Calculated properties

a mean-field microkinetic model on r²SCAN+rVV10//rev-vdW-DF2 (worse than guessing on published processes) gives thermal ALD of RuSi on Ru/Si-terminated CsCl-type RuSi(110) from Ru(dmbd)(CO)3, then SiH3Cl (doses: 10 Pa for 2 s then 100 Pa for 10 s, with 5 s purges, dmbd: 2,3-dimethylbutadiene) (remark: this model missed its lab check; growth from the precursor alone may be false; the model has no sink for the precursor's carbon, so any that stays limits growth; some by-products' volatility is assumed; saturation is unsure, as dense layers rebuild the surface; no growth of RuSi, with solid C favoured; that may be false, as this functional puts deposition too far uphill) a net Ru gain per ALD cycle at a substrate temperature of 100 °C of 0.00 atoms/nm², a net Si gain per ALD cycle at a substrate temperature of 100 °C of 0.00 atoms/nm², a net Ru gain per ALD cycle at a substrate temperature of 200 °C of 0.00 atoms/nm² and a net Si gain per ALD cycle at a substrate temperature of 200 °C of 0.00 atoms/nm².
a mean-field microkinetic model on r²SCAN+rVV10//rev-vdW-DF2 (worse than guessing on published processes) gives thermal Ru ALD (precursor: Ru(acac)2(CO)2, reactant: Si2H6, substrate: Ru(10-15)) (doses: 10 Pa for 2 s then 100 Pa for 10 s, with 5 s purges, acac: acetylacetonate) (remark: this model missed its lab check; every site acts as a step edge in the model; the precursor already loosens a ligand as it lands; the model has no sink for the precursor's carbon, so any that stays limits growth; saturation is unsure, as dense layers rebuild the surface; no growth of Ru, with solid Ru2Si3 favoured; that may be false, as this functional puts deposition too far uphill) a net Ru gain per ALD cycle at a substrate temperature of 200 °C of 0.00 atoms/nm², a net Ru gain per ALD cycle at a substrate temperature of 300 °C of 0.00 atoms/nm² and a net Ru gain per ALD cycle at a substrate temperature of 400 °C of 0.00 atoms/nm².